Computed values

scandium bismuth iron oxide (Sc2BiFeO6) [Cm, no. 8] / PBEsol (remark: doubtful) / harmonic average of the effective mass of holes over crystal directions 1.704 mₑ